Computed values

platinum nickel silicide (PtNiSi) [I4̄m2], (100) slab, 5.8 Å film; r2SCAN; N(E) within ~0.2 eV of EF 0.275 states/eV per atom
tetragonal YC2 [I4/mmm], (100) surface, 7.2 Å film; r2SCAN; N(E) within ~0.2 eV of EF 0.302 states/eV per atom